Simulation summary

[hybrid DFT (HSE06)] HfZrO4 (space group Pc), Sr dopant on a Hf site, polar orthorhombic phase, Hf and Zr in alternate (001) planes, charge -1, spin 1/2, about C1 symmetry, nucleus: O with 2 Hf at 2.04 to 2.14 Å and 1 Zr at 2.16 Å, 4.56 Å from the atom with the most spin (remark: this charge is never the stable one): ¹⁷O principal hyperfine coupling constant (smallest in magnitude) = 0.04 MHz, intermediate-magnitude principal value of the ¹⁷O hyperfine tensor = 0.13 MHz, principal component of A(¹⁷O) with the largest absolute value = -8.07 MHz, core contribution to the ¹⁷O Fermi contact term = 2.20 MHz
[hybrid DFT (HSE06)] o-HfO2 (space group Pca2_1), Si dopant on a Hf site next to a C dopant on an O site, charge +1, spin 1/2, on the O site with 4 Hf at a mean 2.18 Å, about C1 symmetry, nucleus: O with 3 Hf at 2.07 to 2.13 Å, 2.67 Å from the atom with the most spin (remark: the electron may be partly the host's own): ¹⁷O principal hyperfine coupling constant (smallest in magnitude) = -16.1 MHz, intermediate-magnitude principal value of the ¹⁷O hyperfine tensor = -16.3 MHz, principal component of A(¹⁷O) with the largest absolute value = -31.0 MHz, core contribution to the ¹⁷O Fermi contact term = 3.65 MHz
[hybrid DFT (HSE06)] ZrSiO4 (space group I41/amd), Al on Si's site next to N on O's site, charge +3, spin 1/2, about C1 symmetry, nucleus: O with 1 Si at 1.63 Å and 2 Zr at 2.16 to 2.23 Å, 3.17 Å from the atom with the most spin: ¹⁷O principal hyperfine coupling constant (smallest in magnitude) = -0.27 MHz, intermediate-magnitude principal value of the ¹⁷O hyperfine tensor = -0.33 MHz, principal component of A(¹⁷O) with the largest absolute value = -3.19 MHz, core contribution to the ¹⁷O Fermi contact term = 0.61 MHz
[hybrid DFT (HSE06)] MgO, Ti dopant on a Mg site next to a N dopant on an O site, charge -1, spin 1, about C2 symmetry, nucleus: O with 5 Mg at 2.05 to 2.11 Å and 1 Ti at 2.20 Å, 2.2 Å from the atom with the most spin: ¹⁷O principal hyperfine coupling constant (smallest in magnitude) = 1.76 MHz, intermediate-magnitude principal value of the ¹⁷O hyperfine tensor = 2.55 MHz, principal component of A(¹⁷O) with the largest absolute value = -2.61 MHz, core contribution to the ¹⁷O Fermi contact term = 0.55 MHz